Calculated properties

the reaction TiCpCl* → TiCl* + (Cp)* on Si-terminated C49-TiSi2(021) (axes a < c < b) | rev-vdW-DF2 (remark: this method puts whole depositions too far uphill; the surface itself rearranges) | ΔrE for separately adsorbed species: 1.04 eV
reaction acac* → CH3C(O)CHC(CH2)O* + H* on Si-terminated PtSi(011) (axes b < a < c), acac: acetylacetonate | rev-vdW-DF2 (remark: not checked against measurements) | ΔrE for separately adsorbed species: -0.62 eV
a-SiO2 with an OH site density of 4.1 sites/nm², reaction O-[C6H12BO2]* + MoO2Cl2 → O-MoOCl2(O[C6H12BO2])* at a full inhibitor layer of pinacolborane (bound by HBpin + H* → BC6H12O2* + H2; 2.8 per nm²), 1.45 nm² supercell | optB88-vdW//r2SCAN+rVV10 (remark: not checked against measurements; one patch of a glass that a learned potential made; the reference layer relaxed to a lower form; the slab has a lower form) | reaction energy with the products still adsorbed, referenced to the separated reactants: -0.30 eV
a-SiOCN containing 11 at.% H (Si40O40N18C10H14 cell), reaction Si-O + H2O → Si-OH + H-O of one molecule with one Si-O bond, one site picked for a low-lying TS, d(Si–O) = 1.65 Å, ∠Si–O–Si = 134°, attacked Si bound to 2 O + 2 N, leaving O to 2 Si | r2SCAN+rVV10 (remark: this method missed its lab check on reaction energies; the glass is a bond-switching model) | reaction energy ΔE referenced to the isolated molecule and the bare glass, negative if favorable: -0.94 eV
bare Mo(110), reaction Hthd → thd* + H* (by O-H scission; Hthd = 2,2,6,6-tetramethyl-3,5-heptanedione (enol)), 1.54 nm² cell | rev-vdW-DF2//r2SCAN+rVV10 (remark: not checked against measurements) | reaction energy with the products still adsorbed, referenced to the separated reactants: -4.02 eV
breakdown of CHC already adsorbed on rhodium (111) into CH* and adsorbed C | r2SCAN+rVV10//rev-vdW-DF2 (remark: not checked against measurements; the slab's lower magnetic state isn't used) | ΔrE for separately adsorbed species: -0.57 eV
amorphous MoO3 slab with a surface OH density of 4.1 per nm², modeling the native oxide on molybdenum, reaction pyridine → C5H5N(H)* (in which the surface's O-H bond parts, with what it took from the surface in brackets), 1.46 nm² supercell | r2SCAN+rVV10 (remark: not checked against measurements; one patch of a glass that a learned potential made; other bonds change too) | reaction energy with the products still adsorbed, referenced to the separated reactants: -1.74 eV
Cl/NH-terminated β-Si3N4(0001) (6.0 Cl nm⁻², 6.0 NH nm⁻²), reaction aniline → NHPh* + H* (by N-H scission, opening one of the surface's Si-N bonds), 1.50 nm² supercell | HSE06-D3(BJ)//r2SCAN+rVV10 (remark: not checked against measurements) | reaction energy with the products still adsorbed, referenced to the separated reactants: 0.94 eV
detachment of HN(CH3)2 from the Mo center of Mo(HN(CH3)2)(NH)* yielding Mo(NH)* and HN(CH3)2* on the Mo/N termination of β-Mo2N(001) | r2SCAN+rVV10//rev-vdW-DF2 (remark: this method puts whole depositions too far uphill; the program warned about an electronic state) | ΔrE for separately adsorbed species: 0.30 eV
the reaction CH3CC* → CH2CC* + H* on Si-terminated IrSi(011) (axes b < a < c) | RPBE//rev-vdW-DF2 (remark: not checked against measurements) | ΔrE for separately adsorbed species: 0.52 eV
scission of surface-bound CCHCHC(CH)CHC into surface-bound CCHCHCCHC and CH on Ru(0001) | RPBE//rev-vdW-DF2 (remark: not checked against measurements) | ΔrE for separately adsorbed species: -0.50 eV
reaction Al(iPr-amd)(C2H5)2* → Al(iPr-amd)(C2H5)* + C2H5* on Al/Ni-terminated NiAl(110), iPr-amd: N,N'-diisopropylacetamidinate | r2SCAN+rVV10//rev-vdW-DF2 (remark: this method puts whole depositions too far uphill) | ΔrE for separately adsorbed species: -0.46 eV
reaction Ir(CH2CHCHCH2)(Cp)* + O* → Ir(CH2CHCCH2)(Cp)* + OH* on Ir(211) | rev-vdW-DF2 (remark: this method puts whole depositions too far uphill) | ΔrE for separately adsorbed species: -1.00 eV
amorphous Si2N2O, reaction Si-O + HF → Si-F + H-O of one molecule with one Si-O bond, at one 1.64 Å bond picked as typical, with the attacked Si bonded to 1 O and 3 N, and the leaving O to 2 Si at an angle of 122° to the bond | r2SCAN on r2SCAN+rVV10 geometries (remark: the same calculation in r2SCAN+rVV10 missed its lab check on reaction energies; a learned potential made the glass; other bonds change too; the attacked bond doesn't fully break) | reaction energy ΔE referenced to the isolated molecule and the bare glass, negative if favorable: 1.33 eV
otherwise clean silicon (001)-2×1 surface with one carbon atom just beneath the site, reaction SiH2Cl* → SiH2* + Cl* (decomposition of an adsorbed fragment; the group's Cl moves to a surface Si atom that is two bonds from its site, and its Si atom bonds to a surface Si atom that is two bonds from its site) at the two atoms of one dimer (Si-SiH2Cl and Si-Cl), 2.36 nm² surface cell | HSE06-D3(BJ)//r2SCAN+rVV10 (remark: not checked against measurements) | E_rxn to the product, at the best site located: -1.11 eV
the reaction W(CO)* → W* + CO* on Si-terminated tetragonal WSi2(112) | RPBE//rev-vdW-DF2 (remark: this method puts whole depositions too far uphill) | ΔrE for separately adsorbed species: 1.48 eV